First-principles data

crystal; space group; theory; result
Pd2Y2Ge3; Cmcm; r2SCAN meta-GGA; volume 19.1 Å³ per atom
SnLa6O12; P-1; r2SCAN meta-GGA; "Sn 5p PDOS per atom integrated over occupied states 0.9; occupied Sn 5p band centre relative to EF -3.08 eV; O 2p PDOS per atom integrated over occupied states 4.8; occupied O 2p band centre relative to EF -1.33 eV"